Calculated properties

- BaSrAg4As4 [I41/amd]: PET-OMAD-S (machine-learned potential) E_form -0.5 eV/atom
- Al₂As₅GaIn₂ [C2]: DFT-LDA E_form -0.4 eV/atom